DFT results

compound; space group; method; remark; result
Y3PtAl3Sn2; P-62m; optB88-vdW; -; formation energy -0.8 eV/atom
Rb3BiF6; R3; vdW-DF-cx; doubtful; hole mass (harmonic mean over directions) 3.735 m_e
Mg2NiAu4; I4/mmm; HSEsol; -; density of states within about 0.2 eV of the Fermi level 0.227 states/eV per atom
ordered AlP0.6Sb0.4; Imm2; DFT (PBEsol); doubtful: the gap is so narrow that the bands may be inverted; mean electron effective mass 0.33 m_e